Computed values

Task: estimate the r2SCAN shifted to the HSE06 gap result for S5 Ti1 Y2 (No. 62).
Answer: theoretical onset energy in excess of the band gap Eg 0.18 eV, E_onset (direct absorption, α = 10/μm) 2.29 eV, 589 nm absorption coefficient due to k-conserving transitions 3.5 per μm and theoretical maximum power conversion efficiency of a 0.5 μm thick solar cell from direct absorption 23.4 %

Task: estimate the r2SCAN+U result for Cu1 Np1 O6 Sr2 (No. 12).
Answer: average Bader volume of Sr 16.6 Å3, average Bader volume of Cu 9.4 Å3, average Bader volume of Np 13.6 Å3 and average Bader volume of O 13.6 Å3

Q: What does r2SCAN give for C2 N1 Ti6 (No. 136)?
A: The unscreened Drude plasma frequency ħω_p is 3.75 eV, the lowest bare plasma energy over all polarisations is 3.53 eV, the energy of the lowest plasmon mode is 15.12 eV, the absorptance averaged over the solar spectrum in the opaque limit is 51 %, the visible transmittance T_vis at a film thickness of 10 nm is 29 % and the spectral width of the hyperbolic regime is 0.00 eV.

Task: estimate the HSE06 result for Al1 Ba3 Cl1 Se4 (No. 62).
Answer: theoretical energy band gap 3.78 eV